{"compound": "amorphous In-Ga oxide (In:Ga = 2:1)", "system": "In atom (neighbours O at 2.15, 2.16, 2.19, 2.20 and 2.32 Å; nearest metal In at 3.09 Å; 2.14 Å from the defect) with the most spin in its sphere at an O vacancy (charge +1; the missing O was bonded to 4 In; nearest metals In at 2.1 Å, In at 2.2 Å, In at 2.3 Å, In at 2.7 Å and Ga at 3.6 Å)", "method": "HSE06 on r2SCAN geometries", "remark": "a learned potential made the glass; this form is never the stable one in HSE06", "l = 0 component of the spin population in the atom's PAW augmentation sphere [electrons]": 0.074, "p component of the local spin magnetization in the PAW sphere [electrons]": 0.058, "net spin of d character in the atom's projector augmented-wave sphere [electrons]": 0.012}
{"compound": "bare NiSi(010), in the setting Pnma, whose b is the shortest axis", "system": "F atom (in F5Mo; bonded to Mo, and to Si of the surface; one of 2 alike) of reacted MoF6 (split into F4Mo (on Ni and Si) and 2 × F (on Si)), coverage 0.89 per nm²", "method": "r2SCAN on r2SCAN+rVV10 geometries", "remark": "the thin slab distorts; the surface is metastable, as it has a lower form; other products may be lower", "atoms-in-molecules (AIM) charge on F in the ground state [e]": -0.83, "Bader charge on core-ionised F, counting the hole's positive charge [e]": -0.10, "Bader electron gain ΔN of the adsorbate in response to core ionization (overestimates the transferred charge)": 0.49, "initial-state F 1s CLS range over like atoms (max − min) [eV]": 0.15}
{"compound": "bare (0001) surface of α-Al2O3", "system": "Se atom (in HSe; bonded to H, and to Al of the surface) of reacted H2Se (split into HSe (on Al) and H (on O)), coverage 0.73 per nm²", "method": "HSE06 ΔSCF on r2SCAN+rVV10 geometries", "remark": "its lab check passed, but had no case like this; its calibration, in a metal, may not carry over; other products may be lower", "Se 3d5/2 core-electron binding energy (CEBE) from the adsorbate-free substrate's vacuum level on a scale anchored to one measured line [eV]": 59.43}
{"compound": "adsorbate-free InAs(110)", "system": "reaction Si (adatom) + In (top layer) → Si (top layer) + In (adatom) (an adatom's exchange into the top layer), 1.57 nm² cell", "method": "r2SCAN+rVV10", "remark": "not checked against measurements", "barrier height [eV]": 0.46, "reverse barrier [eV]": 1.50}